gaseous Y(SiH3)Cl2, name: dichloro(silyl)yttrium; binary-encounter-Bethe (BEB) theory on Hartree-Fock orbitals with an ωB97M-V threshold (remark: not checked against measurements; Hartree-Fock's electronic state may differ from DFT's); Maxwellian-averaged ionization rate coefficient at an electron temperature of 2 eV: 5e-16 m³/s; Maxwellian-averaged ionization rate coefficient at an electron temperature of 3 eV: 3.9e-15 m³/s; Maxwellian-averaged ionization rate coefficient at an electron temperature of 5 eV: 2.4e-14 m³/s; Maxwellian-averaged ionization rate coefficient at an electron temperature of 10 eV: 1.2e-13 m³/s
Re adatom on free-standing 1H-MoS2 monolayer with a MoS_6 vacancy, one Mo removed with all six nearest S, at its landing site; r²SCAN+rVV10; Bader charge of Re: -0.01 e; Hirshfeld magnetic moment of Re: 0.56 μ_B; total magnetic moment: 1 μ_B; nearest-neighbor Re–S distance: 2.25 angstrom; nearest-neighbor Re–Mo distance: 2.60 angstrom